Calculated properties

- near-interface trivalent silicon (two Si back bonds, one O back bond), HfO2/SiO2 bilayer on Si(001), 0.5 Å into the Si from interface 4, the lower (001) face of Si against SiO2, total charge +1, reaction: Si-H + H in a bond of the channel → bare Si + H2: HISS + transition-state theory with a kT/h prefactor (remark: one path at one site in one model; the same calculation in HSE06 missed its lab check) log₁₀ of the forward reaction rate (s⁻¹) including zero-point energy at 125 °C -3.8, log₁₀ of the forward reaction rate (s⁻¹) including zero-point energy at 400 °C 3.3, common logarithm of the zero-point-corrected back-reaction rate in s⁻¹ at 125 °C 1.6, common logarithm of the zero-point-corrected back-reaction rate in s⁻¹ at 400 °C 6.5
- AlHF(ads) → AlH(ads) + F(ads) on IrAl(110) with mixed Al/Ir termination: harmonic transition-state theory on RPBE//rev-vdW-DF2 log10(k_rev/s⁻¹) at 300 °C, per site at unit coverages 11.4
- w-GaN:Er with Er at 8.33% of cation sites, zero stress, single Ga44Er4N48 SQS, monodomain state: DFT (LDA) (remark: not checked against measurements) elastic constant C11 327 GPa, elastic constant C12 139 GPa, elastic constant C13 113 GPa, elastic constant C33 339 GPa, elastic constant C44 86 GPa
- Ti substituting for Si at the (101) twin boundary in C54 TiSi2, 2.49 solute atoms per nm², with a the shortest axis and c the longest: LAK + Landauer transport (remark: the same calculation in r2SCAN missed its lab check on pure metals' clean boundaries; may not be converged) solute contribution to the specific grain boundary resistance 1.34 fΩ m², RA 2.31 fΩ m², mean electron reflectivity 59.9 %, Landauer conductance per unit area 0.2596 ×10¹⁵ S/m²
- gaseous CoS, name: cobalt monosulfide: ωB97M-V//ωB97X-D3(BJ) (remark: not checked against measurements) ionisation energy (vertical) 8.38 eV, adiabatic ionization energy (AIE) 8.35 eV, vertical electron affinity 1.58 eV
- m-Hf0.5Zr0.5O2 (010) slab in vacuum (P21/c, 7 cation layers), clean surfaces, Hf and Zr occupying alternate lattice planes: r2SCAN+rVV10 (remark: not checked against measurements) surface formation energy (mean of both faces) 1.7 J m-2, ΔE vs. bulk monoclinic (P21/c) 406.5 meV per cation, magnitude of the vacuum-level offset between the two faces 0.02 eV
- asymmetric 40.5° grain boundary (5 -14 3)/(-5 -13 6) (Σ23) in bcc Mo: DFT-r2SCAN (remark: not checked against measurements) grain-boundary energy γGB 2.13 J m-2
- a-HfO2 with a surface OH coverage of 6.7 per nm², reaction O-H* + Si(nPr)(OMe)3 → O-Si(nPr)(OMe)2* + MeOH (Si(nPr)(OMe)3 = trimethoxy(propyl)silane), A = 1.19 nm², P = 10 Pa: transition-state theory on ωB97M-V//r2SCAN+rVV10 (remark: r2SCAN+rVV10 missed its lab check on sticking probabilities; one patch of a glass that a learned potential made; other bonds change too) log10 of the net turnover frequency in s⁻¹ at 150 °C, neglecting competing reactions 0.4, log10 of the net turnover frequency in s⁻¹ at 250 °C, neglecting competing reactions 0.9, log10 of the net turnover frequency in s⁻¹ at 350 °C, neglecting competing reactions -0.1, log10 of the net turnover frequency in s⁻¹ at 450 °C, neglecting competing reactions -0.9